First-principles data

| Formula | System | Method | Partial charge per I atom (Hirshfeld) [e] | Partial charge per C atom (Hirshfeld) [e] | Partial charge per F atom (Hirshfeld) [e] |
|---|---|---|---|---|---|
| gaseous CF2ICF2I | name: tetrafluoro-1,2-diiodoethane | ωB97X-D3(BJ) | 0.04 | 0.08 | -0.06 |